DFT results

AlCuF6 (No. 147) | optPBE-vdW (remark: doubtful) | magnetic moment: 0.1 μB per atom